Computed values

Ta5Ru6Rh [Immm], dilute-limit Ge incorporation
functional: r2SCAN
E_sol(Ge): -1.48 eV
ΔH_sol(Ge) at saturation: -0.86 eV
misfit volume of Ge: -5.9 Å3